First-principles data

According to r2SCAN, RuWTaTi (P4mm, no. 99) has a calculated band gap of 0.00 eV. According to r2SCAN, a neutral v_{Cd} center in Cd3Zr (Pm-3m, no. 221) (in the cadmium-rich limit, using a cell of 32 atoms) has a defect formation energy of 1.75 eV. According to mTASK, a (001)-oriented D0a Ni3Nb surface (t_film = 9.0 Å) (remark: doubtful: the run may have ended in a false, metastable or unconverged electronic or spin state) has a work function of 3.59 eV. According to PBEsol, Ga3RhCa3Ge2 (P-62m, no. 189) has a density of states within about 0.2 eV of the Fermi level of 0.580 states/eV per atom. At the RPA@r2SCAN level, SnTiBa2O6 (Fm-3m, no. 225) shows an energy of formation of -2.95 eV/atom. According to r2SCAN+SOC, a (110)-oriented SnZnRhIr surface (F-43m, no. 216) (t_film = 8.8 Å) (remark: doubtful: it includes the strain energy of another functional's geometry) has a surface energy of 1.29 J/m2. At the rev-vdW-DF2 level, a (110)-oriented Pd4RhCa5 surface (P4/mmm, no. 123) (t_film = 9.9 Å) shows a density of states within about 0.2 eV of the Fermi level of 0.409 states/eV per atom. According to HSE06, a neutral Hf vacancy in MgSc2Hf (R-3m) (36-atom cell, from the pure elements) (remark: doubtful: it includes the strain energy of another functional's geometry) has a defect formation energy of 2.19 eV. At the WC level, a (110) film of CaLaS2 (about 12 Å thick ({100} on the underlying cubic axes), with Sr for the outermost Ca) shows a calculated band gap of 0.00 eV. According to HSE06, Cu2MnGe (Cmcm, no. 63) has an energy of formation of -0.07 eV/atom. According to PBEsol, a film with its surfaces parallel to the (110) planes of Cr2W6V3 (slab thickness of about 8 Å, indexed in the ordered cell, Cr atoms nearest the surface replaced with Mo) has a work function of 4.59 eV. At the HSE06 level, a neutral v_{O} center (site 1 of 2) in LaBa5O6 (C2/m, no. 12) (36 atoms/cell) shows a density of states within about 0.4 eV of the Fermi level of 0.216 states/eV per atom. At the HSE06+D3(BJ) level, a Cl_{S} center (site 5 of 7) in W3TaS7Se (Pm, no. 6) (1 out of 28) (remark: doubtful: it includes the strain energy of another functional's geometry) shows a substitution energy of -0.21 eV. According to r2SCAN, Ag3CuO2 (R-3m) has a lattice constant a of 6.967 Å. According to r2SCAN+rVV10, a Pb_{Si} center (6-fold site) in Ni4ZrSc2Si4 (Immm, no. 71) (1 out of 16) has a density of states within about 0.4 eV of the Fermi level of 0.504 states/eV per atom. According to HSE06, CoCu3Se4 (P-43m, no. 215) has a calculated band gap of 0.00 eV. According to r2SCAN, L12 Pd3Ti (Pm-3m, no. 221) (remark: doubtful: the average over energy may be far from the value at the Fermi level itself, and can even change the other way) has a density of states within about 0.4 eV of the Fermi level of 0.771 states/eV per atom. At the HSE06 level, an In_{Zn} center (next to 2 Se and 2 Te) in Zn4SSe2Te (Amm2, no. 38) (1 out of 16) (remark: doubtful: it includes the strain energy of another functional's geometry) shows a substitution energy of 1.92 eV. According to PBEsol, Zn4Se5O3 (P-43m, no. 215) (remark: doubtful: the cell and its end members may not have kept one structure) has an energy of mixing from ZnO2 and ZnSe2 in the Fm-3m structure of 129.3 meV/atom. At the r2SCAN level, KGa (Pnma) shows a volume of 35.9 Å³/atom. At the PET-MAD-S 1.6+D3(BJ) (machine-learned potential) level, a (010)-oriented Ca6S5 surface (C2/m, no. 12) (t_film = 17.9 Å) shows a surface energy of 1.19 J/m2. According to LDA, an In_{Hf} center in SnHfO4 (I-4m2, no. 119) (1 out of 5) (remark: doubtful: it includes the strain energy of another functional's geometry) has a substitution energy of 8.29 eV. At the r2SCAN+SOC level, a Sn_{Al} center (site 4 of 4) in Al5Mn (P21/m, no. 11) (1 out of 30) (remark: doubtful: it includes the strain energy of another functional's geometry) shows a substitution energy of 0.54 eV. According to HSE06, S substituting for P (site 2 of 4) in Ga3Al4P4As3 (R3m) (1 in 12) (remark: doubtful: it includes the strain energy of another functional's geometry) has a substitution energy of 0.75 eV. According to PET-MAD-S 1.6 (machine-learned potential), Cu3Ca2 (P-3m1, no. 164) has a lowest optical phonon at the zone centre (negative if imaginary) of 88.04 cm⁻¹. At the PBEsol level, a Se_{Te} center (next to 2 Hg and 2 Mg) in Hg2MgTe3 (Cm, no. 8) (1 out of 18) shows a calculated widest gap near the Fermi level of 0.279 eV and a calculated gap between filled and empty levels of 0.279 eV. At the r2SCAN50+SOC level, Th2S3-type dititanium trioxide (remark: doubtful) shows a calculated widest gap near the Fermi level of 3.642 eV. Experimentally, Ti2O3 (phase not stated) has a band gap of 0.2 eV (semiconducting phase below 390 K). According to HSE12s, a (11-20)-oriented Ga2Au2HfLa surface (P-6m2, no. 187) (t_film = 8.9 Å) has a work function of 4.24 eV. At the r2SCAN level, neutral vanadium on the Ti site in VTi2Zr2C5 (R-3m, no. 166) (40 atoms/cell) shows a mean outward shift of the defect site's first shell of neighbours of -0.034 Å and a largest shift of a host atom of 0.034 Å. At the r2SCAN level, a N_{O} center (site 1 of 3) in Bi2RuCaO8 (P2/m, no. 10) (1 out of 16) shows a substitution energy of 4.45 eV. According to HSE06, a (110)-oriented Zn4YSr3 surface (P4/mmm, no. 123) (t_film = 7.9 Å) (remark: doubtful: it includes the strain energy of another functional's geometry) has a surface energy of 0.68 J/m2. At the rMS-RPBEl level, a (100)-oriented BiMgS2Br surface (C2/m, no. 12) (t_film = 18.9 Å) shows an ionization energy of 5.27 eV.